First-principles data

A surface Hf atom (bonded to 3 O and 3 F, and to O of the adsorbate; 2.7 Å below the adsorbate-free surface's top heavy atom) beside intact adsorbed MoO2Cl2 on a-HfO2 with F coverage of 6.7 nm⁻² (0.84 nm⁻² coverage) was studied in r²SCAN ΔSCF on r²SCAN+rVV10 geometries (remark: its lab check passed, but had no case like this; one small patch, and a learned potential made the glass; the surface is metastable, as it has a lower form; its calibration, in a metal, may not carry over; at best metastable, as a reacted form is lower; less sure for a transition metal in a compound), where its binding energy Eb of the hafnium 4f7/2 level with respect to the vacuum level of the surface without adsorbates (calibrated to one measured line) equals 22.60 eV.